First-principles data

Formula; Space group; Method; Remark; Result
rhombohedral Mg2NbGeO6; R3, No. 146; GGA-PBE; -; calculated electronic band gap 0.00 eV
orthorhombic hafnium zirconium tin oxide (HfZr2SnO8); Amm2, No. 38; mBJ; doubtful; mh* (harmonic average over directions) 1.905 mₑ